Calculated properties

r2SCAN predicts that MgCuAuGa (space group F-43m, no. 216) has a Cu 3d orbital occupancy per atom of 9.8, a band center ε_3d − EF of occupied Cu states of -3.38 eV, an Au 5d orbital occupancy per atom of 9.7, a band center ε_5d − EF of occupied Au states of -5.73 eV, a Ga 4s orbital occupancy per atom of 1.5 and a band center ε_4s − EF of occupied Ga states of -7.08 eV.
r2SCAN+U gives Pu7AsCl12 (space group R-3, no. 148) an As 4p orbital occupancy per atom of 3.7, a band center ε_4p − EF of occupied As states of -2.97 eV, a Cl 3p orbital occupancy per atom of 5.3 and a band center ε_3p − EF of occupied Cl states of -5.82 eV.
r2SCAN+U predicts that perovskite YFeO3 has a main component Vzz of the EFG tensor at Y of -7.85 ×10²¹ V/m², an asymmetry parameter of the electric field gradient at Y of 0.45, a main component Vzz of the EFG tensor at Fe of 1.40 ×10²¹ V/m² and an asymmetry parameter of the electric field gradient at Fe of 0.76.
r2SCAN+rVV10 gives ZnC4N4H2S6 (space group Pbcn, no. 60) an electron m* (∥ c) of 1.4 mₑ, an electron effective mass along b of 2.6 mₑ and a me* along a of 5.7 mₑ.
r2SCAN predicts that Y4Mg3Ni (space group P4/mmm) has a stiffness matrix element C11 of 82.7 GPa, a stiffness matrix element C12 of 32.7 GPa, a stiffness matrix element C13 of 42.9 GPa, a stiffness matrix element C33 of 52.0 GPa, a stiffness matrix element C44 of 30.8 GPa and a stiffness matrix element C66 of 32.0 GPa.
r2SCAN+rVV10 predicts that RbCmS2 (space group P63/mmc, no. 194) has a shortest Cm–S bond length of 2.82 angstrom and a first-neighbor distance r(Rb–S) of 3.32 angstrom.
r2SCAN predicts that Mg2Ni2In (space group Immm, no. 71) has a calculated Eg of 0.0 eV.
r2SCAN shifted to the HSE06 gap gives LaBiO4 (space group P21/c) a refractive index n (λ → ∞) of 2.23, an ε∞ of 4.98, a real refractive index (589 nm) of 2.40, a static electronic birefringence of 0.057, a 589 nm birefringence of 0.092 and a direct-transition absorption onset at α = 1 × 10⁴ cm⁻¹ of 2.52 eV.
r2SCAN+U+rVV10 gives PbFeBrCl4 (space group P-1) a m*h (26° off [11−1]) of 2.0 mₑ, a m*h (11° off [111]) of 4.2 mₑ and a m*h (4° off [1−10]) of 6.8 mₑ.
r2SCAN+U+rVV10 predicts that CoPt(NH3)4(C2O4)2·4H2O (space group I222) has a volume dependence of the magnetic moment, ∂ln m/∂ln V of -0.02 and a K of 33.0 GPa.
r2SCAN predicts that Cr3FeIr12 (space group P4/mmm, no. 123) has an average partial charge on chromium by Bader partitioning of 1.15 e, an average partial charge on iron by Bader partitioning of 0.90 e and an average partial charge on iridium by Bader partitioning of -0.36 e.
r2SCAN+rVV10 predicts that YHAt2 (space group P63/mmc, no. 194) has a formation enthalpy of -1.2 eV atom⁻¹.